Computed values

According to GGA-PBEsol, Ni4SiB (P-6) has a density of 7.84 g/cm³ and a states at Fermi level of 0.51 per eV per atom.
At the r2SCAN+U level, LiVWCl6 (P312) shows a density of 3.66 g/cm³ and an energy above competing phases of 42 meV/atom.
According to r²SCAN, LuTiSbO6 (P312) has a density of 6.70 g/cm³, an energy above competing phases of 30 meV/atom and a cohesive energy of 5.99 eV/atom.
At the r2SCAN+rVV10 level, Ba2Mn2Sb2O (P63/mmc) shows a density of 5.64 g/cm³, an energy above competing phases of -40 meV/atom and a cohesive energy of 4.23 eV/atom.